Simulation summary

r2SCAN run on non-crystalline InGaZnO4, Zn atom (bonded to 5 O; 3.12 Å from the defect) at interstitial H (charge -1; as H on metal; nearest metals Zn at 1.8 Å, Ga at 1.8 Å, In at 2.1 Å, In at 2.7 Å and Zn at 3.1 Å) (remark: not checked against measurements; a learned potential made the glass; usually not the lowest form at this charge; without the cell's charged background, about 0.2 eV higher per unit of positive charge; with the core hole its sign may differ) finished: Zn 1s BE shift (initial state only) vs. mean Zn BE of the defect-free film = -0.58 eV, initial-state contribution to the Zn 1s binding energy shift, referenced to the same atom with no defect present = -0.04 eV